compound  theory  remark  thermochemical threshold at 0 K [eV]
gas-phase ion-pair formation e⁻ + Y(OH)(OiPr)2 → Y(OH)(OiPr)⁺ + OiPr⁻ + e⁻  B2GP-PLYP-D3(BJ)//ωB97X-D3(BJ)  not checked against measurements  8.57